When a (110)-oriented surface of triclinic In6HgTe4 (space group P-1, no. 2) (4.0-Å-thick slab) is calculated with DFT-PBEsol, the surface energy σ is 0.23 J/m².
When a sheet of β-As2Te3 (space group R-3m) (2 layers) is calculated with DFT (LDA), the electron band mass is 0.05 m0.
We ran DFT-PBEsol on a (110)-oriented surface of tetragonal Pt5Ni4 (space group I4/mmm, no. 139) (22.7-Å-thick slab) and found that its surface energy σ is 2.21 J/m².
When a Sn dopant on a Sb site (site 2 of 8) in monoclinic Ga5Al3Sb8 (space group Cm, no. 8) (1/24 substitution) is calculated with DFT-HSE06, the computed largest E_g near the Fermi energy is 0.728 eV and the computed energy separation between the highest filled and lowest empty states is 0.000 eV.
We ran SevenNet-0 (machine-learned potential) on monoclinic LaY5Ir2O14 (space group C2/m, no. 12) and found that its ΔH_f is -2.70 eV atom⁻¹.
We ran DFT-PBEsol on a Se dopant on a Cl site in orthorhombic Rb2PdF2Cl2 (space group Cmmm, no. 65) (1/8 substitution) and found that its M_tot per cell is 1 Bohr magnetons and its largest on-site spin moment is 0.393 Bohr magnetons.
We ran DFT-HSE06 on the (10-10) surface of CdZn2S2Se (space group P63mc) (3.4 Å film) and found that its computed band-gap energy is 3.23 eV.
When tetragonal In4AlN5 (space group I-4m2, no. 119) is calculated with MACE-MPA-0 (machine-learned potential), the shear modulus (VRH average) is 54.68 GPa, the isotropic Young's modulus in the Voigt–Reuss–Hill (VRH) scheme is 143.6 GPa, the elastic stiffness constant C11 is 214.9 GPa, the elastic stiffness constant C12 is 55.55 GPa, the elastic stiffness constant C13 is 109.0 GPa and the elastic stiffness constant C33 is 174.4 GPa.